Computed values

formula, symmetry, case, method, remark, result, measured
CsSnBr3, I4/mcm, -, DFT (LDA), -, computed band gap 0.36 eV, -
Cs3Ag2I, P4/mmm, -, DFT (LDA), doubtful: it relaxed to a cell whose proportions differ from the given one's by over 8%, volume 39.1 Å³ per atom, -
TiO3, P6_3/mmc, -, DFT-r2SCAN, -, density of states within about 0.2 eV of the Fermi level 0.150 states/eV per atom, -
HfTi5W2Zn4, I4/mmm, -, DFT-PBEsol, -, bulk modulus 141 GPa, -
Sr2PtAgN, P4/mmm, -, PET-OMAD-S (machine-learned potential), -, lowest optical phonon at the zone centre (negative if imaginary) 47.23 cm⁻¹, -
MgTe, R3m, at 1 GPa, LC-ωPBE, -, computed band gap 7.98 eV, MgTe (phase not stated) at ambient pressure: band gap 3.6 eV
ZrNbCN, Pmma, -, DFT-r2SCAN, -, volume 11.7 Å³ per atom, -
Ba2SrCl6, P-62m, applied [1-100]–[0001] shear of +1.5%, DFT-PBEsol, -, lowest optical phonon at the zone centre (negative if imaginary) 54.99 cm⁻¹; mean electronic relative permittivity 3.432; long-wavelength refractive index (mean over directions) 1.853, -
Hg3SeTe2, Imm2, -, MS-B86bl, -, energy of formation -0.20 eV per atom, -
YGa3N4, I-42m, -, SevenNet-l3i5 (machine-learned potential), -, energy of formation -0.66 eV per atom, -
Sc3Te2Se, P-3m1, -3% strain applied along the [0001] axis, DFT-PBEsol, -, "density of states within about 0.2 eV of the Fermi level 0.699 states/eV per atom; energy relative to the unstrained cell 3.364 meV/atom; uniaxial stress, positive in tension -1.611 GPa", -
Co2CrS4, P-42m, -, DFT (LDA), doubtful: it relaxed to a cell whose proportions differ from the given one's by over 8%, net moment 0.00 μB per atom, -